Computed values

gas-phase reaction cyclo[CH2CH2CH2CH2CH2CH2CHCH] → cyclo[CH2CH2CH2CH2CHCHCHCH] + H2; CCSD(T)//PBE0-D3(BJ) (remark: not checked against measurements); reaction enthalpy at 298 K: 88.7 kJ/mol
gas-phase reaction Ir(C5Me5)(CO)2 + H2 → IrH(CO)2 + C5Me5H; ωB97M(2)//PBE0-D3(BJ) (remark: not checked against measurements); reaction enthalpy at 298 K: 250.6 kJ/mol
abstraction ZnCl2(g) + CH3(g) → ZnCl(g) + CH3Cl(g); r2SCAN-D4//ωB97X-D3(BJ); enthalpy of reaction at 298 K: 86.5 kJ/mol
gas-phase oxidative addition MoCp(CO)(NO) + H2 → MoH2Cp(CO)(NO); PBE0-D3(BJ)//ωB97X-D3(BJ) (ωB97X-V for some structures) (remark: the same calculation in ωB97M-V missed its lab check on transition metals' reaction enthalpies; a species has a lower, rearranged form; a species is a high-lying quintet, not what would really form); enthalpy of reaction at 298 K: 182.9 kJ/mol
abstraction MoOCl3(g) + CH3(g) → MoOCl2(g) + CH3Cl(g); PBE0-D3(BJ)//ωB97X-D3(BJ) (remark: the same calculation in ωB97M-V missed its lab check on transition metals' reaction enthalpies); enthalpy of reaction at 298 K: -24.5 kJ/mol
the gas-phase oxidative addition RhCp(CO) + SiH2Cl2 → RhH(SiHCl2)Cp(CO); PBE0-D3(BJ)//ωB97X-D3(BJ) (remark: the same calculation in ωB97M-V missed its lab check on transition metals' reaction enthalpies); enthalpy of reaction at 298 K: -236.5 kJ/mol
the gas-phase reaction AlCl → Al + Cl; CCSD(T)//PBE0-D3(BJ) (remark: not checked against measurements); reaction enthalpy at 298 K: 496.8 kJ/mol
insertion reaction MoO2I2 + SiF2 → MoO2(SiF2I)I in the gas phase; r2SCAN-D4//ωB97X-D3(BJ) (remark: the same calculation in ωB97M-V missed its lab check on transition metals' reaction enthalpies; a species has a lower, rearranged form); enthalpy of reaction at 298 K: -97.8 kJ/mol
gas-phase reaction Zn(C2H5)(acac) → ZnH(acac) + C2H4, acac: acetylacetonate; CCSD(T)//PBE0-D3(BJ) (remark: the same calculation in ωB97M-V missed its lab check); reaction enthalpy at 298 K: 99.6 kJ/mol
gas-phase ligand exchange Ru(Me-amd)2(CO)2 + BH3 → RuH(Me-amd)(CO)2 + BH2N(C(CH3)(NCH3))(CH3), Me-amd: N,N'-dimethylacetamidinate; PW6B95-D3(BJ)//ωB97X-D3(BJ) (ωB97X-V for some structures) (remark: not checked against measurements); enthalpy of reaction at 298 K: -90.2 kJ/mol
the gas-phase reaction CH2CHCHCH2 → CH2CCCH2 + H2; rev-vdW-DF2//PBE0-D3(BJ) (remark: not checked against measurements); reaction enthalpy at 298 K: 182.4 kJ/mol
gas-phase reaction GaCp3 + H2O → GaCp2(OH) + CpH; r2SCAN-D4//PBE0-D3(BJ) (remark: not checked against measurements); reaction enthalpy at 298 K: -12.3 kJ/mol
gas-phase reaction Si(nPr)(OMe)3 + HF → Si(nPr)F(OMe)2 + MeOH; ωB97M(2)//PBE0-D3(BJ) (remark: not checked against measurements); reaction enthalpy at 298 K: -41.7 kJ/mol
gas-phase reaction IrF6 → IrF5 + F; r2SCAN-D4//PBE0-D3(BJ) (remark: not checked against measurements); reaction enthalpy at 298 K: 362.9 kJ/mol
gas-phase reaction Pb(OiPr)2 → PbH(OiPr) + Me2CO; ωB97M(2)//PBE0-D3(BJ) (remark: not checked against measurements); reaction enthalpy at 298 K: 117.9 kJ/mol
gas-phase reaction Al(N(CH3)2)2(Me-amd) → Al(N(CH3)2)(Me-amd) + N(CH3)2, Me-amd: N,N'-dimethylacetamidinate; PBE0-D3(BJ) (remark: not checked against measurements); reaction enthalpy at 298 K: 371.6 kJ/mol; ΔS_rxn (298 K, 1 bar): 200 J/(mol K)
the gas-phase reaction CH3C(O)CHCCH2 → CH2CCHCO + CH3; rev-vdW-DF2//PBE0-D3(BJ) (remark: not checked against measurements); reaction enthalpy at 298 K: 350.0 kJ/mol
the gas-phase protolysis TaCl5 + H2O2 → Ta(OOH)Cl4 + HCl; CCSD(T)//ωB97X-D3(BJ) (remark: the same calculation in ωB97M-V missed its lab check on transition metals' reaction enthalpies); enthalpy of reaction at 298 K: -26.6 kJ/mol
gas-phase reaction Al(NEt2)3 → Al(NHEt)(NEt2)2 + C2H4; r2SCAN-D4//PBE0-D3(BJ) (remark: not checked against measurements); reaction enthalpy at 298 K: 74.6 kJ/mol
the gas-phase abstraction WOCl4 + SiCl3 → WOCl3 + SiCl4; PBE0-D3(BJ)//ωB97X-D3(BJ) (remark: the same calculation in ωB97M-V missed its lab check on transition metals' reaction enthalpies; strong spin-orbit coupling is left out); enthalpy of reaction at 298 K: -160.1 kJ/mol
gas-phase formation of MoO2FI and HF from MoO2F2 and HI by protonolysis; PW6B95-D3(BJ)//ωB97X-D3(BJ) (remark: the same calculation in ωB97M-V missed its lab check on transition metals' reaction enthalpies); enthalpy of reaction at 298 K: -3.5 kJ/mol
insertion reaction MoO2F2 + SiH2 → MoO2(SiH2F)F in the gas phase; PBE0-D3(BJ)//ωB97X-D3(BJ) (remark: the same calculation in ωB97M-V missed its lab check on transition metals' reaction enthalpies; a species has a lower, rearranged form); enthalpy of reaction at 298 K: -243.6 kJ/mol
the gas-phase reaction cod → cyclo[CH2CH2CHCHCH2CHCHCH] + H, cod: 1,5-cyclooctadiene; ωB97M-V//PBE0-D3(BJ) (remark: not checked against measurements); reaction enthalpy at 298 K: 356.6 kJ/mol
gas-phase reaction CH3C(CH2)NCH2 → CH3CCH + CH2NH; ωB97M(2)//PBE0-D3(BJ) (remark: not checked against measurements); reaction enthalpy at 298 K: 142.5 kJ/mol